Crystal	Case	Method	Remark	Result
amorphous SiO2 with 4.1 OH per nm²	reaction Ru(dmbd)(CO)3 → Ru(dmbd)(CO)2* + CO (Ru(dmbd)(CO)3 = tricarbonyl(2,3-dimethylbutadiene)ruthenium) at a full inhibitor layer of trimethoxy(propyl)silane (bound by Si(nPr)(OMe)3 + H* → SiC5H13O2* + CH4O; 2.8 per nm²), less one molecule per cell,, 1.45 nm² cell, gas at 10 Pa	transition-state theory on r2SCAN+rVV10	not checked against measurements; from a constrained structure, not a true saddle; one patch of a glass that a learned potential made; the products lie above the transition state; the slab has a lower form; with estimated vibrations	log10 of the prefactor of the reaction from the adsorbed state in s⁻¹ (250 °C) 11.1; log10 of the rate constant of the reaction from the adsorbed state in s⁻¹ (250 °C) -10.2
a-HfO2 slab with 6.7 surface OH per nm²	reaction MoO2Cl2 → MoO2Cl* + Cl* at a full inhibitor layer of (dimethylamino)trimethylsilane (bound by SiMe3(NMe2) + H* → SiC3H9* + C2H7N; 2.5 per nm²), 10 Pa gas pressure, 1.19 nm² cell	transition-state theory on r2SCAN+rVV10	not checked against measurements; one patch of a glass that a learned potential made; with estimated vibrations	log10 of the prefactor of the reaction from the adsorbed state in s⁻¹ (400 °C) 13.1; log10 of the rate constant of the reaction from the adsorbed state in s⁻¹ (400 °C) 3.5
amorphous Al2O3 with 7.2 OH per nm²	reaction Mo(CO)6 → Mo(CO)5* + CO at a full inhibitor layer of benzotriazole (bound by benzotriazole + OH* → C6H4N3* + H2O; 3.6 per nm²), 1.11 nm² cell, gas at 10 Pa	transition-state theory on r2SCAN+rVV10	not checked against measurements; from a constrained structure, not a true saddle; one patch of a glass that a learned potential made; the slab has a lower form; with estimated vibrations	log10 of the prefactor of the reaction from the adsorbed state in s⁻¹ (250 °C) 12.3; log10 of the rate constant of the reaction from the adsorbed state in s⁻¹ (250 °C) -43.9
Ru(0001) (clean surface)	reaction Hf(NMe2)4 → Hf(NMe2)3* + NMe2* (Hf(NMe2)4 = tetrakis(dimethylamido)hafnium) at a full inhibitor layer of pyridine (bound by pyridine → pyridine*; 2.5 per nm²), 10 Pa gas pressure, 1.57 nm² cell	transition-state theory on r2SCAN+rVV10	not checked against measurements; from a constrained structure, not a true saddle; with estimated vibrations	log10 of the prefactor of the reaction from the adsorbed state in s⁻¹ (250 °C) 8.6; log10 of the rate constant of the reaction from the adsorbed state in s⁻¹ (250 °C) -10.5
bare TiN(100)	reaction Mo(C6H6)2 → C12H11Mo* + H* (by C-H scission, on the surface's metal atoms) at a full inhibitor layer of acetic acid (bound by AcOH → C2H3O2* + ½ H2; 5.6 per nm²), 1.78 nm² cell, gas at 10 Pa	transition-state theory on r2SCAN+rVV10	not checked against measurements; from a constrained structure, not a true saddle; with estimated vibrations	log10 of the prefactor of the reaction from the adsorbed state in s⁻¹ (250 °C) 12.7; log10 of the rate constant of the reaction from the adsorbed state in s⁻¹ (250 °C) -29.8
W(110) (clean surface)	reaction [C5H14NSi]* + AlMe3 → Me* + [C5H14NSi]AlMe2* (AlMe3 = trimethylaluminium) at a full inhibitor layer of (dimethylamino)trimethylsilane (bound by SiMe3(NMe2) → SiC5H14N* + ½ H2; 2.0 per nm²), 10 Pa gas pressure, 1.48 nm² cell	transition-state theory on r2SCAN+rVV10	not checked against measurements; from a constrained structure, not a true saddle; with estimated vibrations	log10 of the prefactor of the reaction from the adsorbed state in s⁻¹ (250 °C) 9.7; log10 of the rate constant of the reaction from the adsorbed state in s⁻¹ (250 °C) 8.9